| compound | space group | system | theory | remark | surface energy [J/m2] |
|---|---|---|---|---|---|
| Hf2VC3 | I4/mmm | (110) facet, 9.0 Å thick film | HSE06 hybrid DFT | doubtful: it includes the strain energy of another functional's geometry | 1.31 |
| TiV2WN2 | Imm2 | (010) facet, 8.4 Å thick film | r²SCAN+SOC | doubtful: it includes the strain energy of another functional's geometry | 2.11 |
| Mg5Rh6Bi | Cmmm | (010) surface, 6.6 Å film | HISS | doubtful: it includes the strain energy of another functional's geometry | 1.81 |
| Bi3SbSe6 | P21/m | (010) surface, 6.1 Å film | DFT (PBEsol) | - | 0.41 |